O2 Zr1 [P42/nmc, #137], (1 0 0) slab, 10.8 Å film / MACE-MPA-0+D3(BJ) (machine-learned potential) / surface energy per unit area 1.26 J m-2; vs experiment: O2 Zr1 (tetragonal, P42/nmc): mean surface energy = 0.9 J/m² (nanostructure, surface enthalpy, nanocrystalline samples, area from XRD crystallite size, oxide melt solution calorimetry)